Crystal & Symmetry & System & Functional & Result \\
\hline
Ge3Si5 & R3m & - & HSE06@PBE & computed widest DOS gap near the Fermi level E$_F$ 1.121 eV; computed E$_{gap}$ (HOMO-LUMO) 1.121 eV \\
TaNiAl2 & I-4m2 & (100) surface, 7.5 Å film & DFT (LDA) & avg. NN distance r$_{NN}$ 2.489 Å; extent of the slab's atomic coordinates along the surface normal 6.087 Å; minimum distance between any two atoms 2.390 Å \\
ordered Mg$_{0.25}$Zn$_{0.75}$Te & I$\bar{4}$2m, no. 121 & - & DFT-PBEsol & formation energy per atom -0.5 eV per atom \\
RuCoNi & P3m1 & (11-20) surface, 5.1 Å film & DFT-PBEsol & DOS within ~0.2 eV of E$_F$ 1.690 states/eV per atom; spin polarization near E$_F$ -19.10 %; maximum spin magnetic moment on a single atom 1.711 μB \\